When a sheet of trigonal Pb2Bi2S5 (P-3m1) (2-layer-thick film) is calculated with r2SCAN+rVV10, the average nearest-neighbor distance ⟨d_NN⟩ is 2.852 Å, the z_max − z_min of the atomic positions is 29.77 Å and the average interlayer distance d is 16.24 Å.
When the (010) facet of monoclinic LaAu3Ge (Cm) (9.7-Å-thick slab) is calculated with PBEsol, the average nearest-neighbor distance ⟨d_NN⟩ is 2.656 Å, the z_max − z_min of the slab's atomic positions is 8.724 Å and the minimum interatomic distance is 2.440 Å.
When a (110) film of Cs2Ga2As2O (~8 Å thick, indexed on the ordered crystal's axes, outermost Cs replaced by Tl) is calculated with PBEsol, the average nearest-neighbor distance ⟨d_NN⟩ is 2.357 Å, the z_max − z_min of the atomic positions is 6.160 Å and the minimum distance d_min from a substitution site to any atom in the rest of the slab is 2.894 Å.
When the (010) facet of orthorhombic RuPdGeSi (Pmn2_1) (11.3-Å-thick slab) is calculated with r2SCAN, the average nearest-neighbor distance ⟨d_NN⟩ is 2.453 Å, the z_max − z_min of the slab's atomic positions is 10.55 Å and the minimum interatomic distance is 2.420 Å.
When the (101) facet of tetragonal PtPd2Al (I4/mcm) (11.1-Å-thick slab) is calculated with r2SCAN, the average nearest-neighbor distance ⟨d_NN⟩ is 2.537 Å, the z_max − z_min of the slab's atomic positions is 9.278 Å and the minimum interatomic distance is 2.500 Å.
We ran r2SCAN on the (100) facet of tetragonal LaAuZn2Ge (I4mm) (6.3-Å-thick slab) and found that its average nearest-neighbor distance ⟨d_NN⟩ is 2.678 Å, its z_max − z_min of the slab's atomic positions is 4.517 Å and its minimum interatomic distance is 2.470 Å.
We ran HSE06 on the (11-20) facet of trigonal La2LuScO6 (P3m1) (3.7-Å-thick slab) and found that its average nearest-neighbor distance ⟨d_NN⟩ is 2.154 Å, its z_max − z_min of the slab's atomic positions is 2.868 Å and its minimum interatomic distance is 2.087 Å.
We ran r2SCAN on the (010) facet of orthorhombic SrZn2Al5 (Immm) (18.3-Å-thick slab) and found that its average nearest-neighbor distance ⟨d_NN⟩ is 2.636 Å, its z_max − z_min of the slab's atomic positions is 17.24 Å and its minimum interatomic distance is 2.503 Å.
We ran r2SCAN on the (10-10) surface of Nb2PtGa3 (P63/mmc) (8.9 Å film) and found that its average nearest-neighbor distance ⟨d_NN⟩ is 2.598 Å, its z_max − z_min of the slab's atomic positions is 7.992 Å and its minimum interatomic distance is 2.364 Å.
We ran PBEsol on the (110) facet of cubic RhPdNiAl (F-43m) (8.4-Å-thick slab) and found that its average nearest-neighbor distance ⟨d_NN⟩ is 2.495 Å, its z_max − z_min of the slab's atomic positions is 6.309 Å and its minimum interatomic distance is 2.456 Å.
When the (11-20) facet of rhombohedral Co2PdNi4 (R3m) (5.0-Å-thick slab) is calculated with PBEsol, the average nearest-neighbor distance ⟨d_NN⟩ is 2.370 Å, the z_max − z_min of the slab's atomic positions is 4.239 Å and the minimum interatomic distance is 2.315 Å.
We ran r2SCAN on the (010) surface of SiGe2N4 (P21/m) (6.0 Å film) and found that its average nearest-neighbor distance ⟨d_NN⟩ is 1.719 Å, its z_max − z_min of the slab's atomic positions is 5.046 Å and its minimum interatomic distance is 1.616 Å.
When the (100) facet of monoclinic KAuBr3 (C2/m) (5.4-Å-thick slab) is calculated with r2SCAN, the average nearest-neighbor distance ⟨d_NN⟩ is 2.603 Å, the z_max − z_min of the slab's atomic positions is 4.838 Å and the minimum interatomic distance is 2.433 Å.
We ran r2SCAN on the (001) facet of orthorhombic BaPtAl2 (Cmcm) (14.6-Å-thick slab) and found that its average nearest-neighbor distance ⟨d_NN⟩ is 2.723 Å, its z_max − z_min of the slab's atomic positions is 13.19 Å and its minimum interatomic distance is 2.480 Å.
We ran r2SCAN on the (11-20) facet of rhombohedral AuInSn2 (R3m) (8.7-Å-thick slab) and found that its average nearest-neighbor distance ⟨d_NN⟩ is 2.833 Å, its z_max − z_min of the slab's atomic positions is 6.834 Å and its minimum interatomic distance is 2.785 Å.
We ran r2SCAN on the (110) surface of V2Pd3 (I4/mmm) (3.8 Å film) and found that its average nearest-neighbor distance ⟨d_NN⟩ is 2.483 Å, its z_max − z_min of the slab's atomic positions is 1.927 Å and its minimum interatomic distance is 2.417 Å.
When the (11-20) facet of trigonal TlNiGaF6 (P312) (5.2-Å-thick slab) is calculated with HSE06, the average nearest-neighbor distance ⟨d_NN⟩ is 1.910 Å, the z_max − z_min of the slab's atomic positions is 4.555 Å and the minimum interatomic distance is 1.773 Å.
When the (110) facet of cubic NiAlP (F-43m) (15.4-Å-thick slab) is calculated with r2SCAN, the average nearest-neighbor distance ⟨d_NN⟩ is 2.317 Å, the z_max − z_min of the slab's atomic positions is 13.63 Å and the minimum interatomic distance is 2.252 Å.
We ran r2SCAN on the (110) facet of cubic NbCoCuIn (F-43m) (8.7-Å-thick slab) and found that its average nearest-neighbor distance ⟨d_NN⟩ is 2.507 Å, its z_max − z_min of the slab's atomic positions is 6.963 Å and its minimum interatomic distance is 2.412 Å.
When the (100) facet of tetragonal ordered MgSn0.5Si0.5As2 (I-4) (15.0-Å-thick slab) is calculated with HSE06, the average nearest-neighbor distance ⟨d_NN⟩ is 2.464 Å, the z_max − z_min of the slab's atomic positions is 14.98 Å and the minimum interatomic distance is 2.338 Å.
We ran r2SCAN on the (001) surface of Ca2ScO3 (Immm) (14.8 Å film) and found that its average nearest-neighbor distance ⟨d_NN⟩ is 2.252 Å, its z_max − z_min of the slab's atomic positions is 13.62 Å and its minimum interatomic distance is 2.028 Å.
We ran PBEsol on the (110) surface of Hf2CrIn (P4/mmm) (6.9 Å film) and found that its average nearest-neighbor distance ⟨d_NN⟩ is 2.770 Å, its z_max − z_min of the slab's atomic positions is 4.970 Å and its minimum interatomic distance is 2.615 Å.
When the (010) facet of orthorhombic LuSeO3Cl (Pnma) (3.4-Å-thick slab) is calculated with HSE06, the average nearest-neighbor distance ⟨d_NN⟩ is 1.936 Å, the z_max − z_min of the slab's atomic positions is 2.515 Å and the minimum interatomic distance is 1.692 Å.
We ran HSE06 on the (110) facet of monoclinic K2OsBr6 (potassium hexabromoosmate(IV)) (C2/m) (11.7-Å-thick slab) and found that its average nearest-neighbor distance ⟨d_NN⟩ is 2.683 Å, its z_max − z_min of the slab's atomic positions is 9.051 Å and its minimum interatomic distance is 2.454 Å.
We ran r2SCAN on the (11-20) surface of V2S3 (R-3c) (11.2 Å film) (remark: doubtful: the cells may be in different spin or electronic states, so their differences needn't come from the stated change) and found that its average nearest-neighbor distance ⟨d_NN⟩ is 2.310 Å, its z_max − z_min of the slab's atomic positions is 11.39 Å and its minimum interatomic distance is 2.261 Å.
When the (110) facet of tetragonal TiV5Mn4 (P4/mmm) (8.1-Å-thick slab) is calculated with r2SCAN, the average nearest-neighbor distance ⟨d_NN⟩ is 2.392 Å, the z_max − z_min of the slab's atomic positions is 6.154 Å and the minimum interatomic distance is 2.328 Å.
When the (11-20) facet of rhombohedral TiCoAl2 (R3m) (5.7-Å-thick slab) is calculated with r2SCAN, the average nearest-neighbor distance ⟨d_NN⟩ is 2.391 Å, the z_max − z_min of the slab's atomic positions is 4.440 Å and the minimum interatomic distance is 2.216 Å.
We ran r2SCAN on the (100) facet of tetragonal Ir8Cu (I4/mmm) (8.1-Å-thick slab) and found that its average nearest-neighbor distance ⟨d_NN⟩ is 2.588 Å, its z_max − z_min of the slab's atomic positions is 6.572 Å and its minimum interatomic distance is 2.568 Å.
We ran r2SCAN on the (101) facet of tetragonal Nb5Ir4Rh (P4/mmm) (11.2-Å-thick slab) and found that its average nearest-neighbor distance ⟨d_NN⟩ is 2.685 Å, its z_max − z_min of the slab's atomic positions is 10.53 Å and its minimum interatomic distance is 2.608 Å.
When the (100) facet of monoclinic ordered Ti2In0.5Ga0.5 (C2/m) (13.5-Å-thick slab) is calculated with r2SCAN, the average nearest-neighbor distance ⟨d_NN⟩ is 2.753 Å, the z_max − z_min of the slab's atomic positions is 12.08 Å and the minimum interatomic distance is 2.694 Å.
We ran r2SCAN on the (010) surface of WP2 (C2/m) (6.3 Å film) and found that its average nearest-neighbor distance ⟨d_NN⟩ is 2.379 Å, its z_max − z_min of the slab's atomic positions is 4.850 Å and its minimum interatomic distance is 2.215 Å.
We ran PBEsol on the (010) facet of orthorhombic Au4ZnGe (Fddd) (8.9-Å-thick slab) and found that its average nearest-neighbor distance ⟨d_NN⟩ is 2.676 Å, its z_max − z_min of the slab's atomic positions is 6.901 Å and its minimum interatomic distance is 2.661 Å.